{"formula": "ScTa5C5", "sg": "C2/m", "xc": "r2SCAN", "compression modulus [GPa]": 279}
{"formula": "Er2CoSn6", "sg": "Cmmm", "xc": "r2SCAN+rVV10", "compression modulus [GPa]": 75}